4H-SiC (P6<sub>3</sub>mc, hexagonal), Mg<sub>Si</sub>–C<sub>i</sub> complex, Si k-site, spin moment 0 μB at q = +2, 1 μB at q = +1, not the ground-state structure at q = +2 but a metastable one
functional: DD-r²SCAN
remark: it has rearranged away from the named sites; the same atoms are lower as another defect; such values missed their lab check
luminescence band width at 0 K for capture of an electron by the defect with charge +2: 0.44 eV

amorphous indium gallium zinc oxide with an atomic ratio of In:Ga:Zn = 1:4:1, O atom (bonded to 1 In, 1 Ga and 1 Zn; 1.98 Å from the defect) at interstitial H (charge -1; as a hydroxyl; nearest metals Ga at 2.4 Å, Ga at 2.6 Å, Zn at 2.7 Å, Ga at 2.8 Å and In at 3.0 Å)
functional: DFT (r2SCAN)
remark: not checked against measurements; a learned potential made the glass; it may ionize in a larger cell; metals trap two of the electrons, and in HSE06 such forms are almost never as stable as charge +1; without the cell's charged background, about 0.2 eV higher per unit of positive charge; with the core hole its sign may differ
initial-state O 1s core-level shift (CLS) from the mean O binding energy in the defect-free film: -0.21 eV
O 1s BE shift (initial state only, same atom, defective minus pristine): 0.13 eV

reaction Si2Cl6* → SiCl2SiCl3* + Cl* on Si-terminated IrSi(011) (axes b < a < c) precovered with 3.8 PF3 per nm², supercell area of 1.57 nm²
functional: rev-vdW-DF2
remark: the saddle has no imaginary mode on a rigid slab; the saddle is mainly another motion than the bond's breaking
breaking Si-Cl bond distance at the TS: 3.09 Å
net atomic Bader charges summed over the adsorbate in the transition state: -0.69 e
zero-point energy correction to the forward activation energy: -0.03 eV

hydrogenated amorphous silicon, with 10% H (modelled as H12Si108), reaction Si-Si + HBr → Si-Br + H-Si of one molecule with one Si-Si bond, at one 2.35 Å bond picked as typical, with the attacked Si bonded to 4 Si, and the leaving Si to 4 Si at angles of 98°, 100° and 102° to the bond
functional: PBE0-D3(BJ) on r²SCAN+rVV10 geometries
remark: a learned potential made the glass
theoretical Γ-point band gap of the cell before the molecule is introduced: 2.23 eV

wurtzite GaN with Ca on 16.7% of the cation sites and Si on 16.7% of the cation sites, (0001) film at +2% biaxial strain, one quasi-random Ga32Ca8Si8N48 cell, uniform polarization reversal through the layered hexagonal structure
functional: DFT (LDA)
remark: not checked against measurements
ferroelectric switching barrier: 407.3 meV per formula unit
energy of the switched state relative to the initial state, with the dopant sites unchanged: 1.4 meV per formula unit
spontaneous polarization P<sub>s</sub> (half the switched charge along c): 121.5 μC cm⁻²

HfZrO<sub>4</sub> (Pc, monoclinic), F<sub>O</sub>–Ti<sub>Hf</sub> complex, polar orthorhombic phase, Hf and Zr in alternate (001) planes, charge +1, on the O site with 2 Hf at 2.04 to 2.13 Å and 1 Zr at 2.17 Å, atom: Ti with 6 O at 1.87 to 2.25 Å and 1 F at 2.34 Å, part of the defect
functional: HSE06 ΔSCF on r²SCAN geometries
remark: such values missed their lab check, which had only other elements
Ti 2p core-level shift with respect to Ti_Hf in the 0 charge state: 0.16 eV

low-cristobalite SiO<sub>2</sub> (101) facet terminated by single silanols at 4.9/nm², C atom (in C5H14OSbSeSi; bonded to 3 H and C) of the adsorbed product of the step O-Sb(OEt)2* + Se(SiMe3)2 → O-Sb(OEt)(Se(SiMe3))* + SiMe3(OEt) (earlier: Sb(OEt)3 binds at O-H and loses OEt as EtOH), at a coverage of 0.61/nm²
functional: r²SCAN ΔSCF on r²SCAN+rVV10 geometries
remark: not checked against measurements; the product may have lower forms; less sure, as electrons probably drifted into a level that the hole pulls down
core-level C 1s binding-energy shift (relative to C bonded to 3 H and C in gaseous Sb(OEt)3): -0.17 eV
final-state (screening) part of the C 1s shift (relative to C bonded to 3 H and C in gaseous Sb(OEt)3): -0.69 eV

reaction Rh(C2H4)2(acac)* → Rh(CH3C(O)CHC(CH2)O)(C2H4)2* + H* on Rh(111) precovered with 10.2 O per nm², 1.57 nm² cell, acac: acetylacetonate
functional: r²SCAN+rVV10//rev-vdW-DF2
remark: the same calculation in rev-vdW-DF2 missed its lab check on clean surfaces' barriers; the energy of spin polarization is rev-vdW-DF2's; any barrier to entering the layer is left out; the slab's lower magnetic state isn't used
transition-state energy relative to the gas-phase reactant: -0.68 eV

antiparallel bilayer of H-WTe2 on PtS2 in AbC AcA stacking, stacking sequence read from the bottom up, capital letters denote anions, lattice-matched by strain
functional: DFT (LDA)
remark: not checked against measurements
interlayer spacing d (between the facing atomic planes): 2.851 Å
electrostatic potential of the top vacuum region relative to the bottom one: 567.7 mV
interlayer shear phonon frequency with the layers treated as rigid: 24.4 cm⁻¹
rigid-layer breathing mode frequency: 29.9 cm⁻¹

gas-phase dissociation MoO2Cl2(thf)⁻ (in loosely held pieces) → MoO2Cl(thf)⁻ (as loosely held pieces) + Cl, thf: tetrahydrofuran
functional: ωB97M-V//ωB97X-D3(BJ)
remark: not checked against measurements; a ground state's spin is unsure
ΔE of dissociation at 0 K: 4.32 eV

beta-Ga<sub>2</sub>O<sub>3</sub> (C2/m, monoclinic), Mg<sub>Ga</sub>–Zn<sub>Ga</sub> complex, charge 0, spin 1, on the Ga site with 4 O at a mean 1.84 Å and the Ga site with 6 O at a mean 2.00 Å, about C1 symmetry, nucleus: Zn with 4 O at 1.86 to 2.01 Å, part of the defect, 1.98 Å from the atom with the most spin
functional: r²SCAN on HSE06 geometries
remark: the ground state is unsure
⁶⁷Zn quadrupolar coupling constant C<sub>Q</sub>: -25.9 MHz
spin density integrated over the atom's Voronoi cell: 0.021 electrons

gaseous GaMe(PH3), name: methyl(phosphine)gallium
functional: binary-encounter-Bethe (BEB) theory on Hartree-Fock orbitals with an ωB97M-V threshold
remark: this method missed its lab check
σ<sub>max</sub> (total electron-impact ionization): 11.7 Å²

o-HfO<sub>2</sub> (Pca2<sub>1</sub>, orthorhombic), C<sub>O</sub>–Sc<sub>Hf</sub> complex, charge 0, spin 1/2, on the O site with 3 Hf at a mean 2.10 Å, about C1 symmetry, nucleus: Hf with 6 O at 2.09 to 2.36 Å and 1 C at 2.21 Å, 2.21 Å from the atom with the most spin
functional: PBEsol on HSE06 geometries
remark: this charge is never the stable one; the electron may be partly the host's own
spin density integrated over the atom's Voronoi cell: 0.058 electrons

cubic RuSi (Pm-3m, cubic), under uniaxial tension along [211], all other stress components relaxed
functional: RPBE
remark: not checked against measurements; in r2SCAN an instability sets in before the peak
nominal tensile strain at the stress maximum: 22.5 %

fluorite CaF<sub>2</sub>, O<sub>F</sub>–O<sub>F</sub> complex, charge 0, D2h symmetry, local vibrational mode: the 2nd highest of 3
functional: DFT (r2SCAN)
harmonic isotopic frequency shift on replacing ¹⁶O with ¹⁸O at both O sites of the defect: -19.1 cm⁻¹

zinc-blende GaP (F-43m, cubic), N<sub>P</sub>–Te<sub>P</sub> complex, charge +1, atom: Te with 4 Ga at 2.63 to 2.67 Å, part of the defect
functional: PBEsol ΔSCF on r²SCAN geometries
remark: such values missed their lab check, which had only other elements; one k-point can split like atoms by about 0.3 eV
Te 3d core-level shift with respect to Te_P in the +1 charge state: -0.03 eV

interstitially incorporated N<sub>2</sub> molecule in amorphous indium-zinc oxide (In:Zn molar ratio of 1:1), mean of void-adjacent sites
functional: HISS + transition-state theory with r²SCAN prefactors
remark: a learned potential made the glass; not checked against measurements; a lower hop is often missed; one hop doesn't show how mobile it is
log₁₀(k/s⁻¹) of the lowest-barrier N<sub>2</sub> migration hop at 100 °C, q = 0: -9.0
log₁₀(k/s⁻¹) of the lowest-barrier N<sub>2</sub> migration hop at 250 °C, q = 0: -2.6
log₁₀(k/s⁻¹) of the lowest-barrier N<sub>2</sub> migration hop at 400 °C, q = 0: 0.9

F on O's site in amorphous Ga-Zn oxide (Ga:Zn = 5:1), at an O site originally bonded to Ga at 1.80 Å, Ga at 1.83 Å, Zn at 2.03 Å
functional: HSE06 (relaxed in HSE06)
remark: a learned potential made the glass; not checked against measurements; one site in one model
Fermi level, counted upwards from the conduction band minimum, at which the ion takes two electrons and parts into a neutral O vacancy and a distant ion (charge +1): -0.24 eV

rs-SrO (16-f.u. supercell, 1 Sr replaced with Be), fully relaxed
functional: r²SCAN+rVV10
remark: not checked against measurements
ΔE vs. 0.937 rocksalt SrO + 0.063 wurtzite BeO: 128.6 meV per formula unit

gaseous Zn2Br4 in the saturated vapor over solid ZnBr2, framework structure, space group I41/acd, 16 formula units per primitive cell
functional: r²SCAN+rVV10//rev-vdW-DF2
remark: the same calculation in rev-vdW-DF2 missed its lab check on differences between like compounds; melting and decomposition are ignored
mole fraction at T(P<sub>vap</sub> = 1 Torr): 0.024

reaction Ru(cymene)(chd)* → Ru(cyclo[CH2CHCHCHCHCH])(cymene)* + H* on Ru(10-15) precovered with 5.9 NH per nm², 1.69 nm² cell, chd: 1,3-cyclohexadiene, cymene: p-cymene
functional: harmonic transition-state theory on optB88-vdW//rev-vdW-DF2
remark: the same calculation in rev-vdW-DF2 missed its lab check on clean surfaces' barriers; the layer rearranges into a higher form than its reference, and a lower one may exist; an adsorbate's ring lies on the surface, and has nearly left its metal; an adsorbed state may be short-lived; the search may have missed a lower arrangement of the layer; may be too fast, as any rise to the separated fragments isn't counted
base-10 logarithm of the forward reaction rate constant in s⁻¹ at 200 °C: 11.1
base-10 logarithm of the forward reaction rate constant in s⁻¹ at 300 °C: 11.5
base-10 logarithm of the forward reaction rate constant in s⁻¹ at 400 °C: 11.8

aqueous complex formation ([Ba(H<sub>2</sub>O)<sub>9</sub>]^2+ + C<sub>4</sub>H<sub>4</sub>O<sub>6</sub>^2- = [Ba(C<sub>4</sub>H<sub>4</sub>O<sub>6</sub>)(H<sub>2</sub>O)<sub>6</sub>] + 3 H<sub>2</sub>O), ligand, in any protonation state: L-tartrate
functional: r²SCAN-D4/SMD//B3LYP-D4 with no outer waters
remark: the same calculation in ωB97M-V/SMD missed its lab check; the method's mean absolute error on like measurements is 10.1 log units
log K for binding at 25 °C: 4.3

amorphous indium gallium zinc oxide with an atomic ratio of In:Ga:Zn = 3:2:1, Zn atom (bonded to 4 O; to 5 O without the defect; 3.46 Å from the defect) at an O vacancy holding one H (charge -1; as H on metal; the missing O was bonded to 1 In, 1 Ga and 2 Zn; nearest metals Ga at 1.8 Å, Zn at 2.1 Å, In at 2.4 Å, Zn at 2.7 Å and Ga at 3.2 Å)
functional: DFT (r2SCAN)
remark: not checked against measurements; a learned potential made the glass; it may ionize in a larger cell; metals trap two of the electrons, and in HSE06 such forms are almost never as stable as charge +1; without the cell's charged background, about 0.2 eV higher per unit of positive charge; with the core hole its sign may differ
initial-state Zn 1s core-level shift (CLS) from the mean Zn binding energy in the defect-free film: 0.06 eV
Zn 1s BE shift (initial state only, same atom, defective minus pristine): 0.12 eV

diffusion of the Ru vacancy along the coincidence interface of RuAl(110) with N-terminated TiN(111), surface cell ratio 13:21, misorientation 11.3°, ε1 = 1.7% and ε2 = -1.2% in TiN
functional: DFT (r2SCAN)
remark: this method missed its lab check; an idealized interface
migration energy along [001]: 2.71 eV
migration energy along [1-10]: 2.71 eV
minimum migration barrier over directions, relative to the bulk value: 0.60 eV
migration barrier in the easiest direction minus the bulk's, plus the segregation energy: -1.45 eV

antipolar Pbca HfO<sub>2</sub> co-doped with 12.5% Al and 6.25% Si on the cation sublattice and charge-compensated by 3.12% vacancies on the O sublattice, fully relaxed, single Hf<sub>26</sub>Al<sub>4</sub>Si<sub>2</sub>O<sub>62</sub> SQS
functional: r²SCAN+rVV10
effective coordination number of Al: 5.4
mean interatomic distance from Al to its bonded neighbors: 1.931 Å
effective coordination number of Hf: 6.5
mean interatomic distance from Hf to its bonded neighbors: 2.118 Å
effective coordination number of Si: 4.3
mean interatomic distance from Si to its bonded neighbors: 1.687 Å

V_O–2Cl complex near the interface of a-SiO<sub>2</sub> on a-InGaZnO<sub>4</sub>, z = 1.3 Å into amorphous InGaZnO<sub>4</sub>, with z = 0 at interface 1
functional: DFT (r2SCAN)
remark: one site in one model; a metastable level in HSE06; the glass itself may hold the carrier; its depth differs with its charge; the same calculation in HSE06 missed its lab check
ε(+1/0) − E<sub>VBM</sub>, a-InGaZnO<sub>4</sub>: 0.29 eV

a 6-atom Sb cluster on monolayer 1T-HfS2, lowest flat-lying form
functional: r²SCAN+rVV10
remark: the flat form isn't level
shortest Sb-Sb bond length in the cluster: 2.70 Å
nearest-neighbor distance to a surface S atom: 2.66 Å
net atomic charge summed over the cluster, Bader method: 0.77 e
μ<sub>spin</sub>(cluster), Hirshfeld: 0.8 μB
cluster–support adhesion energy, E<sub>adh</sub> (gas-phase cluster fixed in the adsorbed geometry as reference, positive for binding): 1.57 eV

gas-phase dissociative ionization e⁻ + MoCpF2 → MoF2⁺ + Cp + 2 e⁻
functional: CCSD(T)//ωB97X-D3(BJ)
remark: not checked against measurements; a ground state's spin is unsure
minimum energy thermochemically required for the reaction at 0 K: 12.51 eV

SiCl4 adsorbed on Si-terminated tetragonal MoSi2(112) precovered with 14.5 F per nm², 1.24 nm² cell
functional: rev-vdW-DF2
remark: the surface itself rearranges; the layer has a lower arrangement that the search missed; may include a further rebuilding of the surface
net QTAIM charge on the adsorbate: 0.05 e
ΔΦ<sub>ads</sub>: -0.33 eV
highest harmonic wavenumber of the adsorbate: 601 cm⁻¹

monoclinic ZrO<sub>2</sub>, Ta<sub>Zr</sub>–O<sub>i</sub> complex, charge 0, spin 1/2, about C1 symmetry, nucleus: Zr with 8 O at 2.05 to 2.39 Å, 2.19 Å from the atom with the most spin
functional: hybrid DFT (HSE06)
remark: this charge is never the stable one; the isotropic part is numerically unsure by about 3 MHz; the isotropic part lacks core polarization
a<sub>iso</sub>(⁹¹Zr): 12.5 MHz

sphalerite-type CdTe, V<sub>Cd</sub>–H<sub>i</sub> complex, minimum-energy configuration at every charge state
functional: hybrid DFT (HSE06)
remark: not checked against measurements
lowest principal value of the force dipole tensor at defect charge q = +1, Fermi level at the top of the valence band (positive when it dilates the crystal): 0.7 eV
intermediate principal double-force moment of the defect (elastic dipole, positive = expansive), charge +1, Fermi level at the top of the valence band: 2.8 eV
most positive principal value of the elastic dipole tensor for charge state +1, Fermi level pinned at the VBM (positive for an expansive defect): 5.6 eV

TiN(100) partially O-substituted on the N sublattice at 5.6 per nm², initially bare, recoil ejection of Ti from the surface, 0 K, 0.71 nm² cell, Ti kicked outward along the normal, 3 Ti-N and 2 Ti-O bonds to the surface, 0.27 Å below the topmost atom
functional: PBEsol on r²SCAN geometries
remark: not checked against measurements; the free atom's calculated spin isn't the real one's
ΔE for removal of neutral Ti to infinity (all atoms frozen): 9.33 eV